Computed values

Crystal, System, Theory, Remark, Core-level Si 2p binding-energy shift (relative to the same atom without the defect) [eV]
SiO2 on (001) silicon, Si atom (bonded to 1 H at 1.60 Å and 3 Si at 2.34 Å; bonded to the added H; 8.1 Å into the Si from the interface) at interstitial H (charge +1; 7.0 Å into the Si from the interface) in a stack, HSE06 ΔSCF, atoms' shifts narrowly missed their lab check; one small model of the interface; the frozen core made Si's shifts 12% too large in test molecules, 1.12